Formula  Symmetry  Theory  Result
SmCrTeO6  P-31c  r2SCAN+U  electron effective mass m* 0.95 m_0
AgSeO4  P21/c  r2SCAN+rVV10  formation energy -0.47 eV atom⁻¹